Computed values

Calculations on Fe5Si in Immm, #71 with r2SCAN meta-GGA yield a volume per atom of 11.4 A^3/atom.

With HSE06 hybrid DFT, we obtain for manganese carbodiimide in R-3m, #166 a calculated minimum vertical gap between the valence and conduction bands of 3.78 eV.

Calculations on Cu2MgO4 in I4_1/amd, #141 with HSE06 hybrid DFT yield a calculated bandgap energy of 2.45 eV.

Calculations on a neutral missing aluminum atom in Y4RhAl in F-43m, #216 with r2SCAN meta-GGA yield a net magnetic moment of the vacancy supercell relative to the pristine supercell of 0.04 μB.

With r2SCAN meta-GGA, we obtain for orthorhombic CaVO3 in Pnma, #62 a ρ of 4.33 g/cm^3, an energy above the lowest-energy combination of other phases of -14 meV per atom, an atomisation energy per atom of 6.08 eV atom⁻¹ and a density of states at the Fermi energy of 0.31 per eV per atom. When it is measured, the density is 4.291 g/cm³ (perovskite type, X-ray cell volume).

With r²SCAN+rVV10, we obtain for SrLa2Se4 in I-42d, #122 a modulus of rigidity (G) of 34 GPa and a modulus of elasticity of 87 GPa.

With r2SCAN meta-GGA, we obtain for copper bismuth oxide in P4/ncc, #130 a calculated minimum vertical gap between the valence and conduction bands of 1.42 eV.

Calculations on the (111) surface of Fe3Ni20B6 in Fm-3m with RPBE yield a ΔE_H (RPBE) of -0.49 eV, a ΔE_O (RPBE) of -0.10 eV and a RPBE adsorption energy difference E_ads(H) − E_ads(O) of -0.39 eV.